{"formula": "InGaZnO4 (amorphous, low density, 4.75 g/cm³)", "case": "O atom (of a hydroxyl; neighbours In at 2.12 Å (which has 5 O), In at 2.40 Å (5 O); H at 0.979 Å; 0.98 Å from the defect) at interstitial H (charge +1; as a hydroxyl; nearest metals In at 2.6 Å, In at 2.6 Å, In at 3.0 Å, Ga at 3.0 Å and Zn at 3.3 Å), 1 eV broadening, energy scale calibrated to ZnO's measured peak", "xc": "LAK with a full core hole on r²SCAN geometries", "remark": "not checked against measurements; a learned potential made the glass", "O K-edge absorption cross section at the 1st of 2 peaks [Mb]": 1.22, "σ_abs at O K-edge peak 2 of 2 [Mb]": 0.91}
{"formula": "amorphous In-Ga-Zn oxide (In:Ga:Zn = 4:1:1)", "case": "O atom (neighbours In at 2.10 Å (which has 6 O), In at 2.11 Å (5 O), Zn at 2.14 Å (4 O), In at 2.18 Å (4 O); 2.7 Å from the defect) at an O vacancy (charge 0; the missing O was bonded to 3 In and 1 Zn; nearest metals Zn at 1.9 Å, In at 2.0 Å, In at 2.1 Å, In at 2.3 Å and In at 3.7 Å), 1 eV broadening, energy scale calibrated to ZnO's measured peak", "xc": "r²SCAN with a full core hole", "remark": "not checked against measurements; a learned potential made the glass; it may ionize in a larger cell", "O K-edge absorption cross section at the 1st of 4 peaks [Mb]": 0.78, "σ_abs at O K-edge peak 2 of 4 [Mb]": 0.69, "maximum cross-section of the 3rd of 4 peaks in the O K-edge absorption spectrum [Mb]": 0.61, "O K-edge NEXAFS peak height (absolute cross section, 4th of 4 peaks) [Mb]": 0.48}